compound & space group & system & theory & remark & result \\
\hline
Y$_2$Pd$_2$Cu$_3$ & C2/m & (100) surface, 8.9 Å thick film & LDA & doubtful: it includes the strain energy of another functional's geometry & surface formation energy 1.68 J/m2 \\
Ca$_4$Al$_6$O$_{13}$ & I$\bar{4}$3m & Nb at the Ca position (Nb$_{Ca}$), 1-in-8 replacement & r²SCAN & - & total spin magnetic moment of the cell 3 μ_B \\
V$_4$Pt & R$\bar{3}$m & - & PET-MAD-S 1.6 (machine-learned potential) & - & average volume per atom 13.5 Å³ per atom \\
YInBi$_2$ & P4/mmm & (110) surface, 5.9 Å thick film & r²SCAN & - & average nearest-neighbor distance 3.198 Å; z$_{max}$ − z$_{min}$ of the slab's atomic positions 3.345 Å; shortest interatomic contact 3.129 Å \\